Computed values

[HISS] gallium monoxide(010) surface (Immm), 6.0 Å film: computed Eg^dir = 3.825 eV